Calculated properties

HfTiS2Se2, Br substituting for S in a sheet, under -1.6% of biaxial strain in its plane, 12.5% Br / PBEsol (remark: doubtful) / work function: 5.26 eV
HfSiO$_4$ in P$\bar{6}$m2, substitutional N impurity at the O site (next to 1 Si), 1/24 substitution / PBEsol / net spin moment of the cell: 1 μB / largest spin moment on one atom: 0.492 μB